[HISS] Ga on As's site near the interface of Al2O3 on As-terminated GaAs(001), 9.4 Å into the GaAs from interface 2, the lower As-terminated (001) face of GaAs against Al2O3, at a site bonded to 4 Ga (remark: one site in one model; one charge is only metastable; not converged with the cell's size; the same calculation in HSE06 missed its lab check): (+2/+1) charge transition level above the VBM of GaAs = -0.17 eV
[TASK] an O vacancy near the interface of HfO2 on Ga-terminated GaAs(001), 2.3 Å into the amorphous HfO2 from interface 2, the lower cation-terminated (001) face of GaAs against HfO2, at a site bonded to 3 Hf (remark: one site in one model; one charge is only metastable; the defect moves or rebonds away from this site; not converged with the cell's size; a lower structure may be missing; the same calculation in HSE06 missed its lab check): (+2/0) charge transition level above the VBM of GaAs = 2.39 eV